Computed values

Ti2CrZn (P4/mmm), (110) surface, 6.5 Å film / vdW-DF2 / density of states N(E) averaged over approximately EF ± 0.2 eV: 1.435 states/eV per atom
Ti3VC2N2 (P4/mmm), neutral titanium-site vacancy (next to 4 C and 2 N), 32-atom cell, from the pure elements / TM (remark: doubtful: it includes the strain energy of another functional's geometry) / energy of formation: 6.06 eV
Pd7CuAu (Cm) / EAM (force field) / mean atomic volume: 14.7 Å³/atom
Pd7CuP2 (I4/mmm) / DFT-PBEsol / B0: 188 GPa
HfCoAl (P31m), substitutional gallium on the cobalt site (9-fold site), 1 in 9 / r2SCAN+rVV10 / substitution energy E_sub: -0.39 eV
FeCoNi6 (Fm-3m) / DFT-PBEsol / magnetic moment: 1.02 Bohr magnetons per atom
TaRu3 (P6_3/mmc), neutral ruthenium-site vacancy, 24-atom cell, Ru-rich / DFT-r2SCAN / energy of formation: 2.14 eV
KInSbH (R3m) / r2SCAN+D3(BJ) (remark: doubtful) / reciprocal of the direction-averaged inverse hole effective mass: 0.218 mₑ